When zinc-blende ZnS in F-43m is calculated with DFT (PBEsol), the mean electronic relative permittivity is 6.064. Experimentally, it has an electronic permittivity of 5 (zincblende).